First-principles data

- orthorhombic tridymite (SiO2) (C222_1, orthorhombic), biaxially strained by +1% in the (001) plane, cell otherwise fixed: DD-RSH-CAM calculated electronic band gap 11.00 eV [measured: unstrained SiO2 (phase not stated): band gap 9.0 eV (300 K)]